First-principles data

When the reaction Ir(C2H4)2Cp(g) + 2 H2(g) → Ir(s) + 5/6 CpH(g) + 11/6 C2H4(g) + 7/6 CH4(g) is calculated with CCSD(T) with measured sublimation enthalpies, the reaction enthalpy at 298 K is -0.96 eV. When a Ge atom (bonded to 1 Si at 2.40 Å and 2 Ge at 2.52 to 2.54 Å; 0.0 Å from the defect's centre; 0.3 Å into the Si0.25Ge0.75 from the interface) at a Ge dangling bond (backed by two Ge and one Si) (charge -1; 0.3 Å into the Si0.25Ge0.75 from the interface) in a stack of SiO₂ on strain-relaxed Si₀.₂₅Ge₀.₇₅(001) is calculated with PBEsol ΔSCF on HSE06 geometries (remark: atoms' shifts narrowly missed their lab check; one small model of the interface; the alloy is an ordered stand-in), the change in the same atom's Ge 2p binding energy on introducing the defect is -1.21 eV, the Ge 2p ΔBE, initial-state part (with defect minus without, same atom) is -1.12 eV and the final-state component of the Ge 2p CLS vs. the same atom in the defect-free cell is -0.09 eV. When Rh(CH₂CHCH₂)(CO)₂* → Rh(CH₂CHCH)(CO)₂* + H* on Al/Rh-terminated RhAl(110) with 2.0 preadsorbed CH₃CH(CH₂)CH₃ per nm² (slab cell with a surface area of 1.01 nm²) is calculated with harmonic transition-state theory on r2SCAN+rVV10//rev-vdW-DF2 (remark: the same calculation in rev-vdW-DF2 missed its lab check on clean surfaces' barriers; the barrier may be too high, as the path starts above the reactants' lowest state; may be too fast, as any rise to the separated fragments isn't counted), the common logarithm of the reaction probability per surface collision from the gas phase at 300 °C, layer blocking not included is 0.0. When a single Cu adatom on one layer of pseudomorphic Ru on Ta(110) is calculated with RPBE (remark: not checked against measurements; the clean slab's structure differs between functionals; the added element's arrangement is assumed), the activation barrier for atomic exchange between the adatom and the surface layer is 0.522 eV. When Ag on Hf's site in HfZrO4 in Pc (net spin 1 μB at charge -2 and 0 μB at charge -3) is calculated with r2SCAN + one-dimensional multiphonon theory with HSE06 coupling (remark: the host also self-traps holes; from an extrapolated curve; other routes probably dominate; depends on where the coupling is taken; such values missed their lab check badly, and real capture can be far faster), the σ_p (direct multiphonon, 300 K, q = -3) is 6.4e-19 cm². We ran PBEsol on HSE06 geometries on interstitial Ca in diamond cubic Si in Fd-3m (charge 0, spin 1, about C3v symmetry, nucleus: Si with 4 Si at 2.35 to 2.36 Å, 5.99 Å from the atom with the most spin, mean of 3 alike) (remark: probably depends on the cell's size) and found that its spin density integrated over the atom's Voronoi cell is 0.009 electrons. When the reaction AlH(CH3)2Cl* + NiCl* → AlH(CH3)Cl* + Ni(CH3)Cl* on Al-terminated NiAl(100) is calculated with harmonic transition-state theory on rev-vdW-DF2 (remark: this method missed its lab check on barriers), the log10(k_rev/s⁻¹) at 300 °C, per site at unit coverages is 4.7. We ran transition-state theory with Eckart tunneling on PW6B95-D3(BJ)//ωB97X-D3(BJ) on the gas-phase protolysis BBr3 + CH3SH → BBr2SCH3 + HBr (remark: the same calculation in ωB97M-V missed its lab check on rates) and found that its log10(k_∞/cm³ molecule⁻¹ s⁻¹) at 100 °C is -20.1, its log10(k_∞/cm³ molecule⁻¹ s⁻¹) at 200 °C is -18.9, its log10(k_∞/cm³ molecule⁻¹ s⁻¹) at 300 °C is -18.0 and its log10(k_∞/cm³ molecule⁻¹ s⁻¹) at 400 °C is -17.4. When gaseous AsCl2(OtBu) (name: (tert-butoxy)dichloroarsine) is calculated with binary-encounter-Bethe (BEB) theory on G0W0 levels//ωB97X-D3(BJ) (remark: not checked against measurements), the 12 eV total electron ionisation (EI) cross-section is 0.454 Å², the 15 eV total electron ionisation (EI) cross-section is 2.92 Å², the 20 eV total electron ionisation (EI) cross-section is 8.35 Å², the 30 eV total electron ionisation (EI) cross-section is 16.1 Å², the 50 eV total electron ionisation (EI) cross-section is 22.3 Å² and the 70 eV total electron ionisation (EI) cross-section is 23.5 Å². When the etch step (*Si)Ge(OH)3 + H2O(g) + H2O(g) → *SiH + Ge(OH)4(g) + H2O(g) (H2O breaking the last Ge-Si back bond, with a second H2O as the proton's relay; once the site has reacted with 2 H2O) on (100)-oriented Si₀.₅Ge₀.₅ with a 2×1 surface whose dimer atoms each carry one H (at the germanium atom originally bound to oxygen at 1.78, 1.79 and 1.80 Å and to silicon at 2.40 Å, with the 2.40 Å bond being cleaved, 1.22 nm² slab model) is calculated with transition-state theory on HSE06-D3(BJ)//r2SCAN+rVV10 (remark: r2SCAN+rVV10 missed its lab check on barriers; one random arrangement of the alloy; the relay never takes the proton), the log₁₀ of the surface reaction rate constant k (s⁻¹) from the adsorbed state at 25 °C is -21.4, the log₁₀ of the surface reaction rate constant k (s⁻¹) from the adsorbed state at 250 °C is -7.0 and the log₁₀ of the surface reaction rate constant k (s⁻¹) from the adsorbed state at 600 °C is 0.6. When the recoil ejection of AlO from the surface of initially adsorbate-free Al(111) slab with O added at an areal density of 1.2 nm⁻² (AlO with its shared ligands kicked outward normal to the surface, its Al bonded to 9 surface Al atoms and its O atoms making 2 bonds to surface Al, Al 0.76 Å under the uppermost atom, 0.83 nm², 0 K, one run at 11.1 eV recoil) is calculated with r2SCAN molecular dynamics, the PE gain (t = 65.92 fs) is 5.65 eV, the PE gain (t = 79.43 fs) is 5.95 eV, the PE gain (t = 97.04 fs) is 6.69 eV and the PE gain (t = 114.08 fs) is 7.05 eV. When an Al vacancy near the interface of pseudomorphic Al0.5Ga0.5N on GaN(0001) (1.0 Å into the Al0.5Ga0.5N from interface 2, the N face, (000-1), of GaN against Al0.5Ga0.5N, at a site bonded to 4 N) is calculated with TASK (remark: one site in one model; a broken-symmetry spin state; the same calculation in HSE06 missed its lab check), the disproportionation energy U_eff for 2 D^q → D^(q+1) + D^(q−1), q = 0 is 0.82 eV. We ran optB88-vdW//rev-vdW-DF2 on Co(CH₂CHCH₂)(CO)₃ on Co/Si-terminated CoSi(100) in the presence of preadsorbed CH₃ (5.1 × 10¹⁴ cm⁻²) (slab cell with a surface area of 1.56 nm²) (remark: the same calculation in rev-vdW-DF2 missed its lab check on clean surfaces) and found that its adsorption energy E_ads (negative = bound) is -1.39 eV. When a surface Ga atom (bonded to 3 As, and to O of the adsorbate; 0.6 Å below the adsorbate-free surface's top heavy atom) beside intact adsorbed acetic acid on bare In0.5Ga0.5As(110) (coverage 0.69 per nm²) is calculated with PBEsol ΔSCF on r2SCAN+rVV10 geometries (remark: its lab check passed, but had no case like this; the alloy is an ordered stand-in; its calibration, in a metal, may not carry over), the Ga 2p3/2 core-level binding energy (CLBE, from the surface's pre-adsorption vacuum level, aligned to one measured peak) is 1121.76 eV. We ran RPBE-D3//r2SCAN+rVV10 on ZrCl₄ adsorbed on the clean anatase TiO₂(001) surface (molecular adsorption, coverage 0.78 nm⁻²) (remark: not checked against measurements; the real surface's reconstruction is left out; the surface is metastable, as it has a lower form; a bond of the surface opens) and found that its adsorption energy (negative if bound) is -2.94 eV. We ran harmonic transition-state theory on r2SCAN+rVV10//rev-vdW-DF2 on the reaction NiCp(NO)* → Ni(Cp)* + NO* on Ni/Si-terminated NiSi(111) precovered with 5.2 CH3 per nm² (slab cell with a surface area of 1.16 nm²) (remark: the same calculation in rev-vdW-DF2 missed its lab check on clean surfaces' barriers; the layer rearranges into a higher form than its reference, and a lower one may exist; an adsorbed state may be short-lived; may be too fast, as any rise to the separated fragments isn't counted) and found that its log10 of the forward rate constant in s⁻¹ at 200 °C is 9.7, its log10 of the forward rate constant in s⁻¹ at 300 °C is 10.2 and its log10 of the forward rate constant in s⁻¹ at 400 °C is 10.5. When an Al atom (bonded to 3 C, and to O of the surface) of intact adsorbed Al(tBu)3 on (101) face of alpha-cristobalite SiO₂ carrying 4.9 hydroxyls per square nanometre as single silanols (surface concentration Γ = 0.61 nm⁻²) is calculated with r2SCAN+rVV10, the length of the Al–C bond is 2.02 Å, the bond length between adsorbate Al and surface O is 2.03 Å and the vertical distance above the highest heavy atom of the adsorbate-free surface is 2.0 Å. When a complex of a Be-for-Al substitution and a Hf-for-Al substitution in wurtzite AlN in #186 (charge -1, spin 1/2, about C1 symmetry, nucleus: Al with 4 N at 1.87 to 1.90 Å, 5.36 Å from the atom with the most spin) is calculated with DD-PBE0 on HSE06 geometries (remark: the isotropic part lacks core polarization), the a_iso(²⁷Al) is 18.4 MHz and the b(²⁷Al) = (A_∥ − A_iso)/2 is 0.92 MHz. We ran LAK on r2SCAN geometries on an O atom (bonded to 1 Ga and 2 Zn; 3.81 Å from the defect) at an O vacancy holding two H (charge 0; as two H on metals; the missing O was bonded to 1 Ga and 3 Zn; nearest metals Ga at 1.8 Å, Zn at 2.1 Å, Zn at 2.2 Å, Zn at 3.1 Å and Zn at 3.2 Å) in amorphous gallium-zinc oxide (1:2 Ga:Zn) (remark: such values missed their lab check; a learned potential made the glass; includes a lasting rearrangement of the glass) and found that its ¹⁷O QCC (C_Q) is 3.89 MHz. When Pt diffusion by exchange with a vacancy in Ti₂AlN (titanium aluminum nitride) in #194 (Al-site substitutional–vacancy pair, vacancy also on the Al site) is calculated with RPBE on r2SCAN geometries (remark: the same calculation in r2SCAN missed its lab check; diffusion in real samples may be far faster), the activation energy for diffusion including the vacancy formation energy relative to bulk aluminum is 3.70 eV. We ran r2SCAN on HSE06 geometries on a complex of a Ga-for-Si substitution and a Sc-for-Si substitution in 4H-SiC (4H polytype, charge -1, spin 1/2, on the hexagonal site of Si and the quasi-cubic site of Si, about Cs symmetry, nucleus: C with 3 Si at 1.84 to 1.85 Å and 1 Ga at 1.98 Å, 3.11 Å from the atom with the most spin, mean of 2 alike) (remark: in a test radical the isotropic part was over 25% off the all-electron value) and found that its ¹³C isotropic hyperfine parameter a_iso is 6.01 MHz and its dipolar part of the ¹³C hyperfine interaction, (A∥ − A_iso)/2 is 3.62 MHz. We ran DD-PBE0 on r2SCAN geometries on an Zr atom dissolved interstitially in amorphous Si₃N₄ (defect charge 0, energetically preferred site of each cell, arithmetic mean over cells) (remark: not checked against measurements; a learned potential made the glass; the guest binds to a flaw of the glass in some cells) and found that its solution energy relative to a free zirconium atom is -6.25 eV. When iodine trapped by the nickel vacancy in intermetallic Ni₃Al in #221 (11 Ni and 1 Al neighbouring I, after migration of one Al from its own sublattice to that of Ni, energy to create the vacancy included, I supplied by HI liberating H₂, Ni removed to a pure Ni reservoir) is calculated with r²SCAN (remark: not checked against measurements; run without spin, though r2SCAN would give the crystal moments), the energy of solution ΔE_sol (ZPE not included) is 3.14 eV and the ZPE-corrected solution energy is 3.16 eV. When a complex of a F-for-O substitution and a N-for-O substitution in cubic Sc₂O₃ in #206 (minimum-energy configuration at every charge state) is calculated with DD-r2SCAN (remark: its two charges lie on unlike sites or axes; not checked against measurements), the (+1/0) CTL above the VBM is 2.60 eV, the shift per unit pressure of the (+1/0) defect level measured from the valence band edge, E_T − E_V is -1 meV/GPa and the d[E_C − ε(+1/0)]/dP is 9 meV/GPa. When a free-standing (111) film of 6 cation layers cut from monoclinic (P21/c) HfO2 (bare, doped with 2 N for O and 1 O vacancy per 49 Å² cell, dopants in the outermost cation layer) is calculated with one-shot HSE06 on r2SCAN+rVV10 orbitals and geometries (remark: not checked against measurements), the solution energy with NH₃ consumed and H₂O released is 2.488 eV per N. We ran r²SCAN on an O atom (bonded to 2 Ga and 1 Zn; 2.90 Å from the defect) at an O vacancy (charge 0; the missing O was bonded to 2 Ga and 1 Zn; nearest metals Ga at 1.5 Å, Ga at 1.7 Å, Zn at 2.0 Å, Zn at 3.5 Å and Ga at 3.6 Å) in amorphous InGaZnO_x (In/Ga/Zn molar ratio 1/1/2) (remark: such values missed their lab check; a learned potential made the glass) and found that its ¹⁷O QCC (C_Q) is 5.10 MHz and its EFG tensor asymmetry is 0.55. When single-layer α-In₂Se₃-structured Al₂S₂Se with atomic planes S/Al/Se/Al/S from the bottom up (in a form with sixfold metals and the middle anion centred (AbCaB), on its own relaxed lattice) is calculated with GGA-PBEsol (remark: not checked against measurements), the energy relative to the polar phase is -95.53 meV per 5-atom cell. We ran r2SCAN+rVV10 on lone cesium atom on a free-standing one-layer h-BN membrane with a 21.8° pentagon/heptagon tilt grain boundary of the N-N bonded type (at the preferred binding site) and found that its h above the central plane of the sheet is -2.91 Å, its Q_B(Cs) is 0.88 e, its m_Hirshfeld(Cs) is 0.00 μ_B, its total magnetic moment is 1 μ_B, its shortest Cs–N distance d_min is 2.86 Å and its shortest Cs–B distance d_min is 3.37 Å. When a C atom (bonded to 3 H and C; C-C 1.53 Å; one of 2 alike) of intact adsorbed AlEt3 on β-Si₃N₄(0001) termination carrying 6.0 OH + 6.0 NH per nm² (surface concentration Γ = 0.67 nm⁻²) is calculated with HSE06 ΔSCF on r2SCAN+rVV10 geometries (remark: not checked against measurements; the surface is metastable, as it has a lower form), the C 1s binding energy shift relative to C bonded to 3 H and C in gas-phase AlEt3 is -0.62 eV. When a Ga atom (bonded to 4 O; to 5 O without the defect; 3.08 Å from the defect) at an O vacancy (charge +2; the missing O was bonded to 3 Ga; nearest metals Ga at 2.1 Å, Ga at 2.4 Å, Ga at 3.0 Å, Ga at 3.1 Å and Ga at 3.6 Å) in amorphous indium-gallium oxide (1:5 In:Ga) is calculated with HSE06 on r2SCAN geometries (remark: such values missed their lab check; a learned potential made the glass; includes a lasting rearrangement of the glass), the ⁷¹Ga NMR quadrupolar coupling parameter C_Q is -8.4 MHz. We ran ωB97M-V//ωB97X-D3(BJ) on the reactant complex of the gas-phase ligand exchange Ti(CH3)CpCl2 + Al(CH3)3 → Ti(CH3)2CpCl + Al(CH3)2Cl (singlet) (remark: not checked against measurements) and found that its ΔH(298 K) relative to separated reactants is -43.2 kJ/mol. We ran PW6B95-D3(BJ)//ωB97X-D3(BJ) on the gas-phase ligand exchange WHBr4 + SiH4 → WH2Br3 + SiH3Br (remark: not checked against measurements; strong spin-orbit coupling is left out) and found that its 298 K reaction enthalpy is 7.2 kJ/mol.